[HISS] N_O+H near the a-SiO2/a-InGaZnO4 interface (model 2), 1.8 Å into the amorphous SiO2 from interface 1 (remark: one site in one model; includes a wider rearrangement of the stack; the passivant doesn't stay bonded at the defect; not checked against measurements): binding energy (positive if bound) relative to a free H atom (charge +3 before and after) = 5.52 eV